According to LDA, the (10-11) surface of Cu4Al [R-3m] (9.0 Å film) has an electron work function of 4.6 eV.
According to PBEsol, a (110)-oriented surface of fcc Ti (t_film = 8.6 Å) has an electron work function of 3.4 eV. In the lab, Ti (P63/mmc) shows a work function of 4.1 eV (polycrystal, preferred literature value).
According to PBE+D3(BJ), a 2D form of SnTiSe4 [C2/m] (2 layers thick) has an electron work function of 5.7 eV.
At the PBE level, a (100)-oriented surface of epsilon-Ti2N (t_film = 5.0 Å) shows an electron work function of 3.4 eV.